Computed values

HISS gives N_O in amorphous In-Ga-Zn-O (In:Ga:Zn = 10:1:1) (O site originally coordinated by Zn (2.03 Å) and three In (2.13, 2.16, 2.37 Å), EF at the CBM, referenced to ½N2 and ½O2) (remark: a learned potential made the glass; not checked against measurements, and a related check on crystals missed; one site in one model) a formation energy of the defect in the -1 charge state of 3.71 eV. DD-PBE0 gives O at an interstitial site in amorphous In-Ga-Zn oxide (In:Ga:Zn = 3:1:1 at. ratio) (site giving a peroxo group in the 0 state, bound through one O to two In at 2.19 and 2.25 Å and through the other to Zn at 2.05 Å and In at 2.23 Å, EF at the CB edge, μ_O taken from ½O2) (remark: a learned potential made the glass; not checked against measurements, and a related check on crystals missed; one site in one model; includes a lasting rearrangement of the glass) a formation energy of the defect in the -2 charge state of -1.05 eV. RPBE on r2SCAN geometries predicts that amorphous Ta40W35Si25 with one tungsten atom removed (sample mean, one value per site) (remark: not checked against measurements; a learned potential made the glass; only 2 sites gave a value; sites were chosen for an easy hop of the host's atom) has a ΔEf relative to bulk tungsten of 1.57 eV. rev-vdW-DF2 gives the cyclo[CH2CH2CH2CHCHCH] surface species on molybdenum (111) (remark: this method missed its lab check) a ΔEf [CH4(g)/H2(g) reference] of 3.92 eV. hybrid DFT (HSE06) gives fluorine interstitial in melt-quenched amorphous InGaZnO4 (270 K/ps) (site of a threefold-coordinated fluoride anion at charge -1, F–In distances of 2.15, 2.16 and 2.55 Å, Fermi energy at the conduction band edge, with respect to ½F2) (remark: a learned potential made the glass; not checked against measurements; one site in one model) a formation energy of the defect in the -1 charge state of -3.53 eV. DD-PBE0 predicts that substitutional N on the O site in amorphous Ga-Zn-O (Ga:Zn = 5:1) (O site originally coordinated by three Ga at 1.85, 1.85 and 1.89 Å, Fermi level at the CBM, relative to ½N2 and ½O2) (remark: a learned potential made the glass; not checked against measurements, and a related check on crystals missed; a single hole may be bound too weakly; one site in one model) has a formation energy of the defect in the 0 charge state of 4.76 eV. HISS predicts that oxygen interstitial (O_i) in amorphous In-Ga oxide with In:Ga = 2:1 (local structure when q = 0: peroxide unit, O–Ga/O–In = 1.90/2.28 Å for one O and 1.89/2.48 Å for the other, EC − EF = 0, energy referred to ½O2) (remark: a learned potential made the glass; not checked against measurements, and a related check on crystals missed; one site in one model) has a formation energy of the defect in the 0 charge state of 0.57 eV and a formation energy of the defect in the -2 charge state of -1.50 eV. hybrid DFT (HSE06) predicts that an O vacancy near the interface of SiO2 on the polar faces of 4H-SiC (2.6 Å into the amorphous SiO2 from interface 1, the Si face, (0001), of 4H-SiC against SiO2, at a site bonded to 2 Si, Fermi level at the VBM of 4H-SiC, against O2 molecules) (remark: one site in one model; the carrier is trapped on other atoms nearby; not checked against measurements) has a formation energy, charge state +1 of 5.23 eV. optB88-vdW//rev-vdW-DF2 predicts that BHN(C(CH3)(NCH3))(CH3)(ad) on the nickel (111) crystal face (remark: the same calculation in rev-vdW-DF2 missed its lab check) has an E_f (vs. BH3(g), NH3(g), CH4(g), H2(g)) of 1.15 eV. HISS gives Cl on O's site in amorphous In-Ga oxide (In:Ga = 1:1) (at an O site originally bonded to Ga at 1.84 Å, Ga at 1.84 Å, In at 2.18 Å, Fermi level at the conduction band minimum, against ½Cl2 and ½O2) (remark: a learned potential made the glass; not checked against measurements; one site in one model) a formation energy of the defect in the +1 charge state of 2.65 eV. rev-vdW-DF2 predicts that Al(Me-amd)(CH3) adsorption on the Al/Co-terminated (110) surface of CoAl (Me-amd: N,N'-dimethylacetamidinate) (remark: this method missed its lab check) has a ΔEf [Al(s), CH4(g), NH3(g), H2(g) reference] of 2.13 eV. hybrid DFT (HSE06) predicts that H at an interstitial site in amorphous In-Ga-Zn oxide (In:Ga:Zn = 1:3:2 at. ratio) (5-site average, 1 In and 2 Zn neighboring the hydroxyl O, EF = EC, ½H2 reference) (remark: a learned potential made the glass; not checked against measurements) has a formation energy of the defect in the +1 charge state of -0.40 eV. RPBE//rev-vdW-DF2 gives adsorbed SiH3SiH2SiH2 on the silicon-terminated (111) surface of C54-phase TiSi2 already bearing 8.8 bromine adatoms per square nanometer (A = 1.36 nm²) (remark: the same calculation in rev-vdW-DF2 missed its lab check on clean surfaces; the surface itself rearranges; the layer rearranges into a higher form than its reference, and a lower one may exist; the layer has a lower arrangement that the search missed; the search may have missed a lower arrangement of the layer; may include a further rebuilding of the surface; the layer is metastable) a ΔEf [SiH4(g)/H2(g) reference] of 1.32 eV and an adsorption energy penalty vs. the clean surface (positive = weaker binding) of 0.90 eV. RPBE//rev-vdW-DF2 gives Si(CH3)(CHCH2) adsorbed on Al-terminated θ-CuAl2(001) (remark: the same calculation in rev-vdW-DF2 missed its lab check) an E_form (ref. CH4(g), SiH4(g), H2(g)) of 2.38 eV. r2SCAN+rVV10//rev-vdW-DF2 gives CH3CH_ad on N-term. ε-TaN(10-11) (remark: the same calculation in rev-vdW-DF2 missed its lab check) a ΔEf [CH4(g)/H2(g) reference] of 0.59 eV. rev-vdW-DF2 gives Si2 adsorbate on Al3Ti(110), Al-terminated (remark: this method missed its lab check) a ΔEf [SiH4(g)/H2(g) reference] of -0.35 eV. rev-vdW-DF2 gives NH2/RhAl(110) with mixed Al/Rh termination (remark: this method missed its lab check) a ΔEf [NH3(g)/H2(g) reference] of -0.51 eV. rev-vdW-DF2 gives C adatom on Rh(211) precovered with 19.7 O atoms per nm² (A = 1.07 nm²) (remark: this method missed its lab check on clean surfaces; the surface itself rearranges; the layer rearranges into a higher form than its reference, and a lower one may exist; an adsorbed state may be short-lived; may include a further rebuilding of the surface) a ΔEf [CH4(g)/H2(g) reference] of 2.54 eV and an adsorption energy penalty vs. the clean surface (positive = weaker binding) of 1.61 eV. optB88-vdW//rev-vdW-DF2 gives SiBr2I adsorbate on TaSi2(10-12), Si-terminated (remark: the same calculation in rev-vdW-DF2 missed its lab check; some starts fell apart, so it may be short-lived) an E_f (vs. HBr(g), SiH4(g), HI(g), H2(g)) of -3.59 eV. DFT (r2SCAN) predicts that substitutional N on the O site in amorphous In-Zn-O (In:Zn = 1:5) (at an O site with original Zn–O bonds of 2.08 and 2.08 Å and In–O bonds of 2.20 and 2.31 Å, EF at the CBM, referenced to ½N2 and ½O2) (remark: a learned potential made the glass; not checked against measurements, and a related check on crystals missed; a single hole may be bound too weakly; one site in one model) has a formation energy of the defect in the 0 charge state of 4.53 eV. HSE06 (relaxed in HSE06) predicts that one added water molecule (whole or as two hydroxyls) in amorphous In-Zn oxide (In:Zn = 1:3) (mean over sites beside voids, Fermi level at the conduction band minimum, against water vapour) (remark: a learned potential made the glass; not checked against measurements, and a related check on crystals missed; without dispersion; the sites that gave a value needn't be typical) has a formation energy (charge 0, as a whole molecule) of -0.27 eV. hybrid DFT (HSE06) predicts that V_O near the interfaces of a HfO2/SiO2 bilayer on Si(110) (2.2 Å into the amorphous SiO2 from interface 2, the first interface of SiO2 with HfO2, at a site bonded to 1 Hf + 1 Si, Fermi level at the VBM of Si, against O2 molecules) (remark: one site in one model; not checked against measurements) has a formation energy, charge state +2 of 7.60 eV, a formation energy, charge state +1 of 6.64 eV and a formation energy, charge state 0 of 6.02 eV. optB88-vdW//rev-vdW-DF2 predicts that C adatom on Ru(0001) precovered with 5.9 N atoms per nm² (A = 1.02 nm²) (remark: the same calculation in rev-vdW-DF2 missed its lab check on clean surfaces) has a ΔEf [CH4(g)/H2(g) reference] of 2.22 eV and an adsorption energy penalty vs. the clean surface (positive = weaker binding) of 1.07 eV. DFT (r2SCAN) gives an N vacancy near the interface of Si3N4 on the polar faces of Al0.25Ga0.75N (a-Si3N4/Al0.25Ga0.75N(000-1) N-face, interface 2, 2.3 Å into the a-Si3N4, site bonded to 3 Si, EF = E_VBM(Al0.25Ga0.75N), N2 molecule reference) (remark: one site in one model; includes a wider rearrangement of the stack; not converged with the cell's size; not checked against measurements) a formation energy, charge state +3 of -4.52 eV.